DFT results

PBEsol gives HfAl2Mn3 in P4/mmm (+1.8% shear strain between [100] and [001]) (remark: doubtful: it relaxed to a cell whose proportions differ from the given one's by over 8%; without LO-TO splitting) a highest Γ-point phonon frequency of 324 cm-1. PET-OMat-S (machine-learned potential) gives Hf2AuAg3 in P4mm (remark: doubtful: the cell is unstable against strain in DFT) a C<sub>11</sub> of 135.3 GPa, a C<sub>12</sub> of 137.2 GPa, a C<sub>13</sub> of 95.55 GPa, a C<sub>33</sub> of 205.0 GPa and a C<sub>44</sub> of 54.45 GPa. LDA gives Ba<sub>2</sub>TiPbO<sub>6</sub> in Amm2 (remark: doubtful: it includes the strain energy of another functional's geometry) a ΔE<sub>f</sub> of -2.73 eV per atom. r2SCAN predicts that MgPt6Cu in Fm-3m (remark: doubtful) has a density of states N(E) averaged over approximately E<sub>F</sub> ± 0.2 eV of 0.770 states/eV per atom. r2SCAN gives GaBAsSb in Pmm2 a density of states N(E) averaged over approximately E<sub>F</sub> ± 0.2 eV of 0.029 states/eV per atom, a shear modulus (VRH average) of 57.88 GPa, a Young's modulus E in the Hill approximation of 140.6 GPa, a polycrystalline Poisson's ratio ν (Hill average) of 0.214, a calculated Vickers hardness (empirical relation) of 8.740 GPa and a v<sub>L</sub> (polycrystal) of 5.332 km s⁻¹. optPBE-vdW predicts that Zr2AlSiGe in Imm2 has a ΔE<sub>f</sub> of -0.65 eV per atom. PBEsol gives TiTaNb<sub>2</sub> in Fm-3m (on the lattice of TiTaMo2) a density of states N(E) averaged over approximately E<sub>F</sub> ± 0.2 eV of 1.629 states/eV per atom and a Fermi velocity averaged over the Fermi surface of 4.564 10⁵ m/s. optB86b-vdW gives Si<sub>2</sub>STe<sub>3</sub> in Cm a harmonic mean of the directional hole effective masses of 1.382 m0. r2SCAN predicts that SiSn in P-6m2 (+0.8% biaxial strain in the (0001) plane) has a ΔE vs. the undeformed cell of 1.677 meV per atom and an average of the two in-plane principal stresses (tension taken as positive) of 1.230 GPa. r2SCAN+rVV10 gives BaSrW<sub>2</sub>O<sub>8</sub> in I-4m2 a ΔE<sub>f</sub> of -2.84 eV per atom. MACE-MPA-0 (machine-learned potential) predicts that LaNi<sub>2</sub>Si<sub>2</sub> in I4/mmm has a V/N of 16.5 Å³/atom. r2SCAN gives SrCa2N2 in P-3m1 a ΔE<sub>f</sub> of -0.85 eV per atom.